DFT results

hydrogen-terminated (100) surface of Si0.5Ge0.5 (2×1 reconstruction, one H per dimer atom), reaction Si-H* + SiH2(NEt2)2 → Si-SiH2(NEt2)* + HNEt2 (ligand exchange on a hydrogen-ended surface), 1.22 nm² cell by ωB97M-V//r²SCAN+rVV10 (remark: not checked against measurements; one random arrangement of the alloy; the by-product is still bonded) => energy change from separated reactants to products still adsorbed on the surface 0.00 eV, desorption energy of the gas-phase product 0.09 eV
the reaction CH2CHCH* → C2H2* + CH2* on Co/Si-terminated CoSi2(110) by r²SCAN+rVV10//rev-vdW-DF2 (remark: not checked against measurements) => ΔEr (each adsorbed species calculated separately) -0.13 eV
HCHO* → HCO* + H* on Ir(111) precovered with 1.9 hfac nm⁻², 1.61 nm² cell, hfac: hexafluoroacetylacetonate by RPBE//rev-vdW-DF2 (remark: not checked against measurements) => ΔEr (each adsorbed species calculated separately) -0.61 eV
reaction Hf(CH3O)(MeCp)2(CH3)* → Hf(CH3O)(MeCp)2* + CH3* on Si-terminated HfSi(210) (axes b < c < a) by RPBE//rev-vdW-DF2 (remark: this method puts whole depositions too far uphill) => ΔEr (each adsorbed species calculated separately) -0.06 eV
RuH(ads) → Ru(ads) + H(ads) on mixed Al/Ru-terminated RuAl(110) by rev-vdW-DF2 (remark: this method puts whole depositions too far uphill) => ΔEr (each adsorbed species calculated separately) -0.38 eV
surface step HF_ads → F_ads + H_ads on D0_23-ZrAl3(110) (Al-terminated) by optB88-vdW//rev-vdW-DF2 (remark: not checked against measurements) => ΔEr (each adsorbed species calculated separately) -1.97 eV
reaction H2O2* → 2 OH* on Rh(111) precovered with 2.5 Me-amd per nm², 1.57 nm² cell, Me-amd: N,N'-dimethylacetamidinate by rev-vdW-DF2 (remark: not checked against measurements) => ΔEr (each adsorbed species calculated separately) -2.71 eV
Al(CH3)Cl2* → AlCl2* + CH3* on Al-terminated NiAl(100) by RPBE//rev-vdW-DF2 (remark: this method puts whole depositions too far uphill) => ΔEr (each adsorbed species calculated separately) 0.04 eV
2×2 adatom structure of clean Si(111), reaction InCl3(g) → InCl2* + Cl* (dissociative adsorption; InCl2 goes to the Si rest atom and Cl to the Si adatom) at an adatom and the nearest rest atom (bare Si and bare Si), 1.54 nm² cell by r²SCAN+rVV10 (remark: not checked against measurements) => reaction energy with the separated reactants as the zero of energy, to the product -2.73 eV
NH3(ad) → NH2(ad) + H(ad) on Al/Co-terminated CoAl(110) precovered with AlCl at 6.6 × 10¹⁴ cm⁻², 0.91 nm² cell by RPBE//rev-vdW-DF2 (remark: not checked against measurements) => ΔEr (each adsorbed species calculated separately) 0.01 eV
reaction Hf(MeCp)2(NH2)* + H* → Hf(MeCp)(NH2)* + MeCpH* on Hf/N-terminated HfN(100), MeCpH: 1-methylcyclopentadiene by RPBE//rev-vdW-DF2 (remark: this method puts whole depositions too far uphill) => ΔEr (each adsorbed species calculated separately) -0.09 eV
β-Ga2O3(010), hydroxylated, terminal OH 5.8 nm⁻², bridging OH 5.8 nm⁻², reaction O-H* + Sn(OMe)4 → O-Sn(OMe)3* + MeOH (first ligand exchange), 1.37 nm² cell by ωB97M-V//r²SCAN+rVV10 (remark: not checked against measurements) => energy of reaction between isolated reactants and isolated products -0.80 eV, reaction energy from separated reactants to separated products, best site found -2.96 eV, energy change from separated reactants to products still adsorbed on the surface -2.23 eV, desorption energy of the gas-phase product 1.43 eV